First-principles data

formula & system & theory & remark & forward reaction barrier [eV] \\
\hline
SiO2 on Si0.5Ge0.5(001) pseudomorphic to Si & Si dangling bond (backed by two Si and one Ge, a model of the Pb1 centre) near the interface, 1.0 Å into the Si0.5Ge0.5 from interface 1, total charge 0, reaction: Si• + NH3 → Si-NH2 + H & HSE06 & one path at one site in one model; the bonds that change differ from those named; the released atom ends up bonded, not free; not checked against measurements & 1.75 \\